First-principles data

| crystal | case | theory | remark | result |
|---|---|---|---|---|
| [Al(H2O)6]3+ + C2H4NO2- = [Al(C2H4NO2)(H2O)4]2+ + 2 H2O (aqueous) | ligand, in any protonation state: glycinate | LC-ωPBE-D3(BJ)/SMD//B3LYP-D4 with no outer waters | the same calculation in ωB97M-V/SMD missed its lab check; the method's mean absolute error on like measurements is 10.4 log units | log10 of the binding constant at 25 °C 21.1 |
| the aqueous equilibrium [Fe(H3SiO4)(H2O)5]⁺ + H3SiO4⁻ ⇌ [Fe(H3SiO4)2(H2O)4] + H2O | ligand, in any protonation state: silicate | r2SCAN-D4/SMD//B3LYP-D4 with no outer waters | the same calculation in ωB97M-V/SMD missed its lab check; the method's mean absolute error on like measurements is 10.1 log units | log10 of the binding constant at 25 °C 7.9 |
| solution equilibrium F^- + [CeF(H2O)7]^3+ <=> [CeF2(H2O)6]^2+ + H2O with water as the solvent | - | r2SCAN-D4/SMD//B3LYP-D4 with 12 explicit outer waters | the same calculation in ωB97M-V/SMD missed its lab check; the method's mean absolute error on like measurements is 2.9 log units | log10 of the binding constant at 25 °C 8.2 |
| conversion of [Au(CH2N5)(H2O)] to [Au(CH2N5)2]⁻ in water by uptake of one CH2N5⁻ anion and loss of H2O | ligand, in any protonation state: 5-aminotetrazolate | DLPNO-CCSD(T)/CBS//B3LYP-D4 plus ωB97M-V/SMD solvation with no outer waters | the same calculation in ωB97M-V/SMD missed its lab check; the method's mean absolute error on like measurements is 9.5 log units | log10 of the binding constant at 25 °C 13.1 |
| solution equilibrium Br^- + [Bi(H2O)8]^3+ <=> [BiBr(H2O)7]^2+ + H2O with water as the solvent | - | ωB97M-V/C-PCM//B3LYP-D4 with no outer waters | the same calculation in ωB97M-V/SMD missed its lab check | log10 of the binding constant at 25 °C 11.9 |
| the aqueous equilibrium [Cd(C3H4N2)(H2O)5]²⁺ + C3H4N2 ⇌ [Cd(C3H4N2)2(H2O)4]²⁺ + H2O | ligand, in any protonation state: imidazole | PBE0-D3(BJ)/SMD//B3LYP-D4 with no outer waters | the same calculation in ωB97M-V/SMD missed its lab check; the method's mean absolute error on like measurements is 10.0 log units | log10 of the binding constant at 25 °C 3.1 |
| the aqueous equilibrium [Rh(H2O)6]³⁺ + NH2OH ⇌ [Rh(NH2OH)(H2O)5]³⁺ + H2O | ligand, in any protonation state: hydroxylamine | PBE0-D3(BJ)/SMD//B3LYP-D4 with 12 explicit outer waters | the same calculation in ωB97M-V/SMD missed its lab check; the method's mean absolute error on like measurements is 3.3 log units | log10 of the binding constant at 25 °C 11.3 |
| binding of C6H4O2²⁻ to [Sn(C6H4O2)(H2O)2] in water to give [Sn(C6H4O2)2]²⁻ and 2 H2O | ligand, in any protonation state: catecholate | r2SCAN-D4/SMD//B3LYP-D4 with no outer waters | the same calculation in ωB97M-V/SMD missed its lab check; the method's mean absolute error on like measurements is 10.1 log units | log10 of the binding constant at 25 °C 20.7 |
| reaction [VO(H2O)5]²⁺ + C5H7O2⁻ ⇌ [VO(C5H7O2)(H2O)3]⁺ + 2 H2O in aqueous solution | ligand, in any protonation state: acetylacetonate | ωB97M-V/C-PCM//B3LYP-D4 with no outer waters | the same calculation in ωB97M-V/SMD missed its lab check | log10 of the binding constant at 25 °C 30.6 |
| the aqueous equilibrium [Fe(C6H5N3)(H2O)5]³⁺ + C6H5N3 ⇌ [Fe(C6H5N3)2(H2O)4]³⁺ + H2O | ligand, in any protonation state: benzotriazole | PBE0-D3(BJ)/SMD//B3LYP-D4 with no outer waters | the same calculation in ωB97M-V/SMD missed its lab check; the method's mean absolute error on like measurements is 10.0 log units | log10 of the binding constant at 25 °C 2.5 |
| aqueous association reaction SnCl(H2O)3⁺ + Cl⁻ = SnCl2(H2O)⁰ + 2 H2O | - | PBE0-D3(BJ)/SMD//B3LYP-D4 with no outer waters | the same calculation in ωB97M-V/SMD missed its lab check; the method's mean absolute error on like measurements is 10.0 log units | log10 of the binding constant at 25 °C 11.3 |
| [Ir(H2O)6]³⁺ + C2H3N3 ⇌ [Ir(C2H3N3)(H2O)5]³⁺ + H2O in water | ligand, in any protonation state: 1,2,4-triazole | r2SCAN-D4/SMD//B3LYP-D4 with 12 explicit outer waters | the same calculation in ωB97M-V/SMD missed its lab check; the method's mean absolute error on like measurements is 2.9 log units | log10 of the binding constant at 25 °C 12.4 |
| the aqueous equilibrium [In(H2O)6]³⁺ + C5H8NO2⁻ ⇌ [In(C5H8NO2)(H2O)4]²⁺ + 2 H2O | ligand, in any protonation state: L-prolinate | ωB97M-V/SMD//B3LYP-D4 with no outer waters | this method missed its lab check; the method's mean absolute error on like measurements is 9.3 log units | log10 of the binding constant at 25 °C 19.0; standard Gibbs energy of reaction at 25 °C -108.4 kJ/mol |
| [Ir(H2O)6]3+ + C5H7O2- = [Ir(C5H7O2)(H2O)4]2+ + 2 H2O (aqueous) | ligand, in any protonation state: acetylacetonate | r2SCAN-D4/SMD//B3LYP-D4 with no outer waters | the same calculation in ωB97M-V/SMD missed its lab check; the method's mean absolute error on like measurements is 10.1 log units | log10 of the binding constant at 25 °C 31.2 |